At the DFT-r2SCAN level, the (101) facet of Ga4Cu4Sr in I4/m (7.9 Å thick layer) shows an E_vac − E_F of 4.40 eV.
At the MGGAC level, the (11-20) facet of InSbTe2 in R3m (6.4 Å thick layer) (remark: doubtful) shows an E_vac − E_F of 4.42 eV.